Computed values

* adsorbate-free Al(111), Xe atom (no bond to the surface) of reacted XeF2 (split into Xe (with no bond to the surface) and 2 × F (on Al)), coverage 0.91 per nm²: r2SCAN ΔSCF on r2SCAN+rVV10 geometries (remark: its lab check passed, but had no case like this; other products may be lower) binding energy of the Xe 3d5/2 photoemission line (zero at the Fermi level, calibrated using one measured line) 670.25 eV